First-principles data

At the DFT-PBE level, SrPdZn in Pnma shows a formation energy of -0.56 eV atom⁻¹. At the r²SCAN+rVV10 level, RbLu₂ScO₅ in #160 shows a volume of 13.9 Å³/atom. At the r²SCAN+U level, TiRuF₈ in #14 shows a net spin moment of 0.00 μ_B/atom. At the an optimally tuned hybrid (PBE-based, with a spin-orbit correction) level, BaGa₂GeS₆ in #1 shows a calculated direct–fundamental bandgap difference (optimally tuned hybrid functional) of 0.08 eV.